Simulation summary

rev-vdW-DF2 gives O loss from HCHO* to give CH2* and O* on the Si-terminated (210) facet of HfSi (axis convention b < c < a) a C-O distance in the transition state (breaking bond) of 2.11 Å, a magnitude of the transition state's imaginary frequency (rigid slab) of 317 cm-1, a net Bader charge on the adsorbate in the transition state of -1.58 e and a zero-point correction to the forward barrier of -0.09 eV.

rev-vdW-DF2 predicts that the reaction CO* → C* + O* on Si-terminated tetragonal WSi2(112) precovered with 14.5 Si per nm² (1.24 nm² of surface per periodic cell) (remark: the surface itself rearranges; the search may have missed a lower arrangement of the layer) has a C-O distance in the transition state (breaking bond) of 1.64 Å, a magnitude of the transition state's imaginary frequency (rigid slab) of 88 cm-1, a net Bader charge on the adsorbate in the transition state of -2.84 e and a zero-point correction to the forward barrier of -0.03 eV.

rev-vdW-DF2 predicts that the dissociation step *CH3OH → *CH3 + *OH on F/Ir(211) with 12.8 F atoms per nm² already on the surface (1.09 nm² of surface per periodic cell) (remark: the barrier may be far too high, as the path may not begin at the reactant's lowest pose) has a C-O distance in the transition state (breaking bond) of 2.33 Å, a magnitude of the transition state's imaginary frequency (rigid slab) of 294 cm-1, a net Bader charge on the adsorbate in the transition state of 0.19 e and a zero-point correction to the forward barrier of -0.14 eV.

rev-vdW-DF2 gives the reaction HCOOH* → HCO* + OH* on Ru(0001) precovered with 1.3 dmbd per nm² (1.59 nm² cell, dmbd: 2,3-dimethylbutadiene) a C-O distance in the transition state (breaking bond) of 1.97 Å, a magnitude of the transition state's imaginary frequency (rigid slab) of 284 cm-1, a net Bader charge on the adsorbate in the transition state of -0.82 e and a zero-point correction to the forward barrier of -0.06 eV.